First-principles data

CdZn3Pb2O8 (space group R-3m) by DFT-PBEsol => elastic stiffness constant C<sub>44</sub> 29.98 GPa, Voigt-Reuss-Hill Poisson ratio ν<sub>VRH</sub> 0.390, longitudinal wave velocity of the polycrystalline aggregate 4.859 km s⁻¹, speed of sound (shear waves, polycrystal) 2.061 km s⁻¹, elastic Debye temperature θ<sub>D</sub> 297.0 K
Al<sub>4</sub>Ir<sub>2</sub>Pt (space group R-3m, rhombohedral) by PET-OMAD-S (machine-learned potential) => elastic stiffness constant C<sub>44</sub> 75.80 GPa, Voigt-Reuss-Hill Poisson ratio ν<sub>VRH</sub> 0.296, longitudinal wave velocity of the polycrystalline aggregate 5.143 km s⁻¹, speed of sound (shear waves, polycrystal) 2.766 km s⁻¹, elastic Debye temperature θ<sub>D</sub> 373.9 K
PSiTa (space group P4/nmm, tetragonal) by MACE-MPA-0 (machine-learned potential) => elastic stiffness constant C<sub>44</sub> 89.78 GPa, Voigt-Reuss-Hill Poisson ratio ν<sub>VRH</sub> 0.248, longitudinal wave velocity of the polycrystalline aggregate 5.598 km s⁻¹, speed of sound (shear waves, polycrystal) 3.241 km s⁻¹, elastic Debye temperature θ<sub>D</sub> 435.0 K
InMgSrZn (space group R3m, rhombohedral) by MACE-MPA-0 (machine-learned potential) => elastic stiffness constant C<sub>44</sub> 17.04 GPa, Voigt-Reuss-Hill Poisson ratio ν<sub>VRH</sub> 0.239, longitudinal wave velocity of the polycrystalline aggregate 3.365 km s⁻¹, speed of sound (shear waves, polycrystal) 1.971 km s⁻¹, elastic Debye temperature θ<sub>D</sub> 212.8 K
Cu3C (space group R-3c) by MACE-MPA-0 (machine-learned potential) => elastic stiffness constant C<sub>44</sub> 43.48 GPa, frequency of the highest optical mode at Γ in the computed cell 573.9 cm^-1, Voigt-Reuss-Hill Poisson ratio ν<sub>VRH</sub> 0.336, longitudinal wave velocity of the polycrystalline aggregate 4.087 km s⁻¹, speed of sound (shear waves, polycrystal) 2.030 km s⁻¹, elastic Debye temperature θ<sub>D</sub> 301.6 K
P<sub>2</sub>ScV<sub>2</sub>Zr (space group I4mm, tetragonal) by PET-OMAD-S (machine-learned potential) => elastic stiffness constant C<sub>44</sub> 95.85 GPa, Voigt-Reuss-Hill Poisson ratio ν<sub>VRH</sub> 0.293, longitudinal wave velocity of the polycrystalline aggregate 6.743 km s⁻¹, speed of sound (shear waves, polycrystal) 3.649 km s⁻¹, elastic Debye temperature θ<sub>D</sub> 492.4 K
Bi<sub>2</sub>CdHfO<sub>6</sub> (space group R3, rhombohedral) by SevenNet-0 (machine-learned potential) => elastic stiffness constant C<sub>44</sub> 25.37 GPa, Voigt-Reuss-Hill Poisson ratio ν<sub>VRH</sub> 0.368, longitudinal wave velocity of the polycrystalline aggregate 3.618 km s⁻¹, speed of sound (shear waves, polycrystal) 1.654 km s⁻¹, elastic Debye temperature θ<sub>D</sub> 224.5 K
HfAuCuIn (space group F-43m) by DFT-PBEsol => elastic stiffness constant C<sub>44</sub> 66.36 GPa, Voigt-Reuss-Hill Poisson ratio ν<sub>VRH</sub> 0.383, longitudinal wave velocity of the polycrystalline aggregate 3.809 km s⁻¹, speed of sound (shear waves, polycrystal) 1.657 km s⁻¹, elastic Debye temperature θ<sub>D</sub> 215.2 K